Calculated properties

r²SCAN+rVV10 predicts that antipolar orthorhombic (Pbca) ZrO2 with Zn on 3.12% of the cation sites and compensating vacancies on 1.56% of the O sites (clamped to the polar phase's (111) plane at 0% biaxial strain, in its own lowest orientation, one quasi-random Zr31ZnO63 cell) has an effective coordination number of Zn of 5.9, a mean bond length of Zn of 2.150 Å, an effective coordination number of Zr of 6.8, a mean bond length of Zr of 2.149 Å, an effective coordination number of O of 3.4 and a mean bond length of O of 2.147 Å.

r²SCAN+rVV10 gives Mg-doped rocksalt ZnS with 25% of the cation sites substituted (unstressed, disorder represented by a single Zn36Mg12S48 quasirandom cell) an effective coordination number of Zn of 5.9, a mean bond length of Zn of 2.528 Å, an effective coordination number of Mg of 6.0, a mean bond length of Mg of 2.573 Å, an effective coordination number of S of 5.9 and a mean bond length of S of 2.538 Å.

r²SCAN+rVV10 gives wurtzite ZnS doped with 41.7% Cd on the cation sites (unstressed, disorder represented by a single Zn28Cd20S48 quasirandom cell) an effective coordination number of Zn of 4.0, a mean bond length of Zn of 2.343 Å, an effective coordination number of Cd of 4.0, a mean bond length of Cd of 2.514 Å, an effective coordination number of S of 3.9 and a mean bond length of S of 2.399 Å.